Simulation summary

Q: What does CHGNet 0.3.0 (machine-learned potential) give for a two-dimensional crystal of Hf<sub>3</sub>S<sub>3</sub>Te<sub>2</sub>Se (remark: doubtful: the cell and its end members may not have kept one structure)?
A: The E<sub>mix</sub> (reference: HfSTe and HfSSe sheets of the same type) is -4.140 meV per atom.